Crystal, Symmetry, System, Theory, Result
V2Ni2SrO8, "R-3, no. 148", -, r2SCAN+rVV10, largest spin moment on one atom 1.617 μB
Al2CuRu(110), "Fm-3m, no. 225", 8.4 Å film, r2SCAN+SOC, work function 4.79 eV